According to optB88-vdW//r2SCAN+rVV10, the reaction [C5HF6O2]* + Ru(tmm)(CO)3 → [C5HF6O2]Ru(tmm)(CO)2* + CO (Ru(tmm)(CO)3 = tricarbonyl(trimethylenemethane)ruthenium) at a full inhibitor layer of hexafluoroacetylacetone (enol) (bound by Hhfac → C5HO2F6* + ½ H2; 2.7 per nm²) on Cu (111), bare (surface cell area 1.48 nm²) (remark: not checked against measurements) has a reaction energy (from the separated reactants to the adsorbed products) of 1.32 eV.

According to RPBE//rev-vdW-DF2, dissociation of adsorbed CCN into C2* and N* on Si-terminated t-MoSi₂(112) (tetragonal) (remark: not checked against measurements; the surface itself rearranges) has a reaction energy (each species adsorbed separately) of 0.61 eV.

According to optB88-vdW//rev-vdW-DF2, the surface reaction SiH₃N(C(CH₃)(NCH₃))(CH₃)(ads) → SiH₂N(C(CH₃)(NCH₃))(CH₃)(ads) + H(ads) on NiSi(111) (Ni/Si termination) (remark: not checked against measurements) has a reaction energy (each species adsorbed separately) of -0.80 eV.

According to rev-vdW-DF2, the elementary step CHCC* + * → CH* + C2* on Si-terminated TaSi₂(101̄2) (remark: not checked against measurements; the surface itself rearranges) has a reaction energy (each species adsorbed separately) of 0.40 eV.

At the r2SCAN+rVV10//rev-vdW-DF2 level, the Langmuir–Hinshelwood step cyclo[C(CH(CH₂)₂)CCHC(CH₃)(O)CCH](a) + O(a) → cyclo[C(CH(CH)(CH₂))CCHC(CH₃)(O)CCH](a) + OH(a) over Ru(101̄5) (remark: not checked against measurements) shows a reaction energy (each species adsorbed separately) of 0.00 eV.

According to RPBE//rev-vdW-DF2, the elementary step Si(CH₃)₂(OH)* + * → Si(CH₃)₂* + OH* on W(110) (remark: not checked against measurements) has a reaction energy (each species adsorbed separately) of -0.01 eV.

According to r2SCAN+rVV10//rev-vdW-DF2, the elementary step CH₃CH₂CH₃* + * → CH₃CH₂CH₂* + H* on Al₃Ti(110) with Al termination (remark: not checked against measurements) has a reaction energy (each species adsorbed separately) of 0.58 eV.

At the rev-vdW-DF2 level, the reaction Ti(CH3CH(CH3)O)4(NH)* + H* → Ti(CH3CH(CH3)O)3(NH)* + CH3CH(CH3)OH* on N/Ti-terminated TiN(100) (remark: this method puts whole depositions too far uphill) shows a reaction energy (each species adsorbed separately) of 0.26 eV.

According to rev-vdW-DF2, the dissociation of adsorbed Ta(NH₂)(HI)I to adsorbed Ta(NH₂)I and HI on N-terminated ε-TaN(101̄1) (remark: this method puts whole depositions too far uphill) has a reaction energy (each species adsorbed separately) of -0.41 eV.

According to RPBE//rev-vdW-DF2, CH₂(a) → CH(a) + H(a) on the Ir(111) surface with a preadsorbed carbon density of 3.9 atoms/nm² (supercell area of 1.03 nm²) (remark: not checked against measurements; an adsorbed state may be short-lived; the layer rearranges into a lower form than its reference; the search may have missed a lower arrangement of the layer) has a reaction energy (each species adsorbed separately) of -0.35 eV.

According to RPBE//rev-vdW-DF2, the reaction BHN(C(CH3)(NCH3))(CH3)* → Me-amd* + BH* on Rh(111) (Me-amd: N,N'-dimethylacetamidinate) (remark: not checked against measurements) has a reaction energy (each species adsorbed separately) of -0.02 eV.

According to rev-vdW-DF2, the reaction CHNH2* → CNH2* + H* on Si-terminated ZrSi2(021) (axes c < a < b) (remark: not checked against measurements) has a reaction energy (each species adsorbed separately) of 0.27 eV.